Calculated properties

formula & space group & case & theory & result \\
\hline
FeAlTeO6 & P-421m & - & DFT (r2SCAN) & bulk modulus 213 GPa \\
Cs2As3 & Fmmm, No. 69 & - & AFQMC on cohesion (with the RPA's size correction) & cohesive energy by AFQMC 2.60 eV per atom; share of the cohesive energy that comes from correlation 64 % \\
MnSi2B2O8 & P-3c1, No. 165 & - & r2SCAN+U & formation energy -2.8 eV/atom \\
CoNbF6 & Pc, No. 7 & - & r2SCAN+U & volume 14 Å³/atom \\
LaAgMgSe3 & Pnma & - & r2SCAN+rVV10 & density 6.07 g/cm³; energy above competing phases 44 meV/atom; cohesive energy 4.36 eV/atom \\
Ti3VN4 & I4/mmm & - & DFT (r2SCAN) & formation energy -1.8 eV/atom \\
LiAlH4 & P21/c & - & r2SCAN0 & volume 8 Å³/atom \\
In5BiSe & P21/m & - & r2SCAN+rVV10 & volume 29 Å³/atom \\
LuGa3O6 & Pca21 & - & DFT (r2SCAN) & formation energy -2.5 eV/atom \\
BaMn2N2 & P3 & - & DFT (r2SCAN) & density 5.28 g/cm³; energy above competing phases 37 meV/atom; cohesive energy 4.26 eV/atom \\
Ba3Sc4O9 & R-3, No. 148 & - & hybrid DFT (HSE06) & theoretical band gap 5.2 eV \\
Mn5ZnN2 & Cmmm & - & DFT (r2SCAN) & bulk modulus 114 GPa \\
Co9Si4B2 & I-42m, No. 121 & - & DFT (r2SCAN) & bulk modulus 238 GPa \\
Ba4CaGe & Cm, No. 8 & - & DFT (r2SCAN) & density 3.70 g/cm³; cohesive energy 2.60 eV/atom; states at Fermi level 0.45 per eV per atom \\
GdRuO4 & P-1, No. 2 & - & DFT (r2SCAN) & formation energy -2.2 eV/atom \\
BaNiC & I4/mmm & - & DFT (r2SCAN) & volume 21 Å³/atom \\
V3As2O9 & P21, No. 4 & - & r2SCAN+U & formation energy -2.0 eV/atom \\
L21 Mn2TiAl & - & double counting: fixed, bands: r2scan, kelvin: 600 & r2SCAN+DMFT at 600 K with a fixed double counting, paramagnetic & paramagnet's gap by DMFT 0.0 eV \\
Y2ZnRuO6 & P21 & - & DFT (r2SCAN) & density 5.79 g/cm³; energy above competing phases 65 meV/atom; cohesive energy 5.89 eV/atom \\
Ir2MnSn & I4/mmm & - & the RPA on the volume (on r2SCAN's orbitals) & volume by the RPA 15.52 Å³ per atom \\
LiCuMn3Te4 & Pna21 & - & DFT (r2SCAN) & largest atomic moment 4.46 μB; magnetisation 0.00 T; lead of parallel spins over the best other order -93 meV per magnetic atom \\
Ni2IrO5 & C2/m, No. 12 & - & r2SCAN+U & density 7.25 g/cm³; energy above competing phases 366 meV/atom; states at Fermi level 0.06 per eV per atom \\
LuMn4C4 & I4/m, No. 87 & - & DFT (r2SCAN) & magnetic moment 0.0 μB/atom \\
As4Te4(120) surface & P21/c, No. 14 & - & DFT (r2SCAN) & surface energy 0.1 J/m2 \\